First-principles data

crystal; space group; system; method; remark; result
Zr in place of one Si atom in the top plane of the Mo/Si-terminated tetragonal MoSi2(110) surface; -; -; BEEF-vdW on rescaled rev-vdW-DF2 geometries; the same calculation in rev-vdW-DF2 missed its lab check on pure metals; "formation energy of substitutional Zr on the Si site (referenced to the elemental solids) -0.09 eV; energy of segregation from the corresponding site 4.5 Å deep to this site (negative if favorable) -2.02 eV"
Ge(110), with one H on each top Ge atom, after adsorbing 4.4 HCl per nm²; -; removal of one surface atom as GeHCl2(g), 1.36 nm² cell; HSE06//r2SCAN+rVV10; "not checked against measurements; a rebuilt layer, which a real surface needn't reach; an upper bound"; lowest-energy removal cost among the sites examined, any ligands taken off the surface 2.39 eV
HfB2; P6/mmm; V migration by the vacancy mechanism, on Hf's site, paired with a vacancy of Hf, rich limits set by the pure elements or spontaneous vacancies, ignoring other compounds; optB86b-vdW on r2SCAN geometries; "the same calculation in r2SCAN missed its lab check; may not be converged with the cell's size; diffusion in real samples may be far faster"; "Hf-rich activation energy for diffusion via equilibrium vacancies 10.39 eV; B-rich activation energy for diffusion via equilibrium vacancies 7.26 eV"
one V atom on a free-standing GaSe monolayer missing one Se atom from its upper face; -; -; HSE06+rVV10 on r2SCAN+rVV10 geometries; the same calculation in r2SCAN+rVV10 missed its lab check; "E_b at the lowest-energy site, relative to the free atom (positive = bound) 3.82 eV; energy at the penetration transition state, referenced to the free atom -1.01 eV; ΔE at the most stable site, relative to an adatom on the defect-free sheet -2.89 eV; relative energy of the pass-through transition state (zero: adatom on pristine sheet) -0.08 eV"
monoclinic HfO2; P21/c; fluorine–indium defect pair (FO–InHf), charge +1, spin 1/2, on the O site with 3 Hf at a mean 2.08 Å, about C1 symmetry, nucleus: O with 2 Hf at 2.04 to 2.10 Å and 1 In at 2.09 Å, 2.81 Å from the atom with the most spin; PBEsol on HSE06 geometries; -; "a_iso(¹⁷O) -3.81 MHz; anisotropic part b of the ¹⁷O hyperfine interaction (A∥ = a_iso + 2b) -9.05 MHz; e²qQ/h for ¹⁷O -1.96 MHz; spin density integrated over the atom's Voronoi cell 0.057 electrons"
Hf at the coincidence interface between Cu(111) and bilayer graphene; -; one solute in every 0.66 nm², 12:13 surface cells coincident, 16.1° twist, graphene lattice strained by -1.5% and -1.5%; r2SCAN+rVV10; "the same calculation in r2SCAN missed its lab check; an idealized interface, with no sites tried inside the graphene"; "Rice-Wang change in cleavage work per impurity atom (negative when embrittling), impurity left on the Cu side of the cleaved interface 0.56 eV; segregation-induced change in ideal work of fracture per unit area, solute ending up on the Cu fracture surface 0.14 J m⁻²"
reaction SiH4* → SiH3* + H* on Ru/Si-terminated CsCl-type RuSi(110) with 2.1 trimethylenemethane (tmm) per nm² preadsorbed; -; 0.97 nm² cell, tmm: trimethylenemethane; RPBE//rev-vdW-DF2; -; "reverse reaction barrier with respect to separately adsorbed products 0.47 eV; transition-state energy referenced to the vapor-phase reactant -0.56 eV"
bare AlN(10-10) surface; -; "Hf atom (in C9H24HfN3; bonded to 3 N, and to 2 N of the surface) of reacted Hf(NEtMe)4 (split into C9H24HfN3 (on Al and N) and C3H8N (on Al)), coverage 0.59 × 10¹⁴ cm⁻²"; HSE06 ΔSCF on r2SCAN+rVV10 geometries; "its lab check passed, but had no case like this; its calibration, in a metal, may not carry over; other products may be lower; less sure for a transition metal in a compound"; binding energy E_b of the hafnium 4f7/2 level with respect to the vacuum level of the surface without adsorbates (calibrated to one measured line) 21.29 eV
[TiF(OH)(H2O)4]²⁺, H⁺/[TiF(H2O)5]²⁺ couple in aqueous solution; -; -; r2SCAN-D4/SMD//B3LYP-D4 with no outer waters; "the same calculation in ωB97M-V/SMD missed its lab check; the method's mean absolute error on like measurements is 0.26 V"; standard half-cell reduction potential versus SHE 0.01 V
H atom on the mixed Al/Ni-terminated NiAl(110) surface bearing 3.2 PF3/nm²; -; slab area 0.94 × 10⁻¹⁴ cm² per cell; rev-vdW-DF2; -; "Bader net charge Q_ads -0.40 e; Δφ on adsorption -0.02 eV; highest-frequency harmonic mode of the adsorbate 1104 1/cm"
non-crystalline In-Zn oxide of metal composition In:Zn = 1:2; -; O atom (bonded to 2 In and 2 Zn at 1.90 to 2.61 Å), sample 3, generated by quenching, no defect introduced; r2SCAN with semicore states; "such values missed their lab check; a learned potential made the glass"; C_Q(¹⁷O) 2.90 MHz
non-crystalline In-Zn oxide of metal composition In:Zn = 1:5; -; "O atom (bonded to 4 Zn; 3.58 Å from the defect) at interstitial H (charge -1; as a hydroxyl; nearest metals Zn at 2.4 Å, Zn at 2.5 Å, Zn at 2.7 Å, Zn at 2.8 Å and In at 2.8 Å)"; DFT (r2SCAN); "such values missed their lab check; a learned potential made the glass; it may ionize in a larger cell; metals trap two of the electrons, and in HSE06 such forms are almost never as stable as charge +1; includes a lasting rearrangement of the glass"; "C_Q(¹⁷O) 3.76 MHz; EFG asymmetry parameter η 0.48"
non-crystalline In-Ga oxide of metal composition In:Ga = 3:1; -; "O atom (of a hydroxyl; neighbours Ga at 2.11 Å (which has 6 O), In at 2.27 Å (6 O), In at 2.57 Å (6 O); H at 0.974 Å; 0.97 Å from the defect) at interstitial H (charge +1; as a hydroxyl; nearest metals Ga at 2.4 Å, In at 2.6 Å, In at 2.7 Å, In at 2.8 Å and In at 3.1 Å)"; r2SCAN ΔSCF; "a learned potential made the glass; without the cell's charged background, about 0.2 eV higher per unit of positive charge"; O 1s XPS binding energy shift vs. the mean over O atoms in the defect-free film 1.14 eV
Mn substituting for Al at the coincidence θ-CuAl2–TaN interface (Al-terminated CuAl2(001), N-terminated WC-type TaN(0001)); -; solute at the most open of the Al sites, 1.08 nm² of interface per solute, matching 3:15 surface unit cells, rotated 15°, TaN at 0.1% and -3.7% strain; DFT (r2SCAN); "not checked against measurements; an idealized interface, with no sites tried inside the TaN"; segregation energy relative to a substitutional site in bulk CuAl2 (negative = favorable segregation) -0.41 eV
Na on Ti's site in amorphous Ti35Al15N50; -; mean over sites; DFT (r2SCAN); a learned potential made the glass; "atoms-in-molecules (AIM) charge on Na 0.82 e; Na Bader volume 7.3 Å3; magnetic moment on Na 0 μB; d_min(Na–X), X = any neighbouring atom 2.21 Å"
zirconium silicide ZrSi2; Cmcm; oxygen–vacancy defect pair (O_i–V_Zr); r2SCAN + defect scattering theory; "not checked against measurements; another form has nearly the same energy"; "Δρ_0,avg/c in the dilute limit 76.1 μΩ cm per at.%; a-axis residual resistivity per atomic percent in the dilute limit 61.0 μΩ cm per at.%; specific residual resistivity along the b axis (dilute limit) 120 μΩ cm per at.%; c-axis residual resistivity per atomic percent in the dilute limit 46.8 μΩ cm per at.%"